Simulation summary

compound, space group, theory, magnetic moment [μB/atom]
KZr4Cu2Si4P2Se2F, "P-4m2, tetragonal", r2SCAN+rVV10, 0.0
Be3Ge2SiAs6, "Pna21, orthorhombic", r2SCAN+rVV10, 0.0